Computed values

1. HgPbS2 [#123]: PET-OMat-S (machine-learned potential) ΔH_mix relative to PbS (Fm-3m) and HgS (Fm-3m) 37.51 meV per atom